DFT-PBEsol gives SrAlSi in P-6m2 a mean atomic volume of 24.2 Å3/atom.

DFT-PBE predicts that the Te_P⁰ defect in a sheet of AsPTe3 (cell size N_atoms = 30) has a height difference Δz between the highest and lowest atoms of 6.245 Å, a mean outward relaxation of the nearest neighbours around the defect of 0.225 Å and a maximum host-atom displacement of 0.301 Å.

r²SCAN+rVV10 predicts that the hexagonal GeO2(0001) surface (film thickness 5.8 Å) (remark: doubtful: it includes the strain energy of another functional's geometry) has a specific surface energy of 1.96 J/m².

MACE-MPA-0+D3(BJ) (machine-learned potential) predicts that monoclinic LaKC2O6 in Cm, #8 has a formation energy per atom of -2.35 eV atom⁻¹.

PET-OMAD-S (machine-learned potential) gives monoclinic GaSc5N6 in P2/m, #10 a mean atomic volume of 10.9 Å3/atom.

PET-OMAD-S (machine-learned potential) predicts that the Vac_N⁰ defect (next to 3 Ta and 3 W) in hexagonal W2TaN3 in P-6m2, #187 (vs. pure elements, 24 atoms/cell) has a ΔE_f of 2.02 eV.

Experiment gives Al3Ni (Pnma) a band gap of 0 eV (metallic, no gap). revTPSS predicts that monoclinic Al3Ni in C2/m, #12 has a calculated energy gap of 0.00 eV.

r²SCAN+rVV10 predicts that Ta substituting for W in NbWSe2Te2 in P-6m2 (1 in 4) (remark: doubtful) has a mean density of states in a window of roughly ±0.4 eV centred on E_F of 0.497 states/eV per atom.